Task: estimate the rev-vdW-DF2 result for Mo(CH2CCH2)Cp(CO)2 adsorbed on Mo(111).
Answer: shortest bond from adsorbate Mo to surface Mo 2.82 Å, shortest bond from adsorbate C to surface Mo 2.12 Å, shortest bond from adsorbate H to surface Mo 2.17 Å, shortest bond from adsorbate O to surface Mo 2.07 Å, longest Mo-C bond length within the adsorbate 2.36 Å and longest C-C bond length within the adsorbate 1.49 Å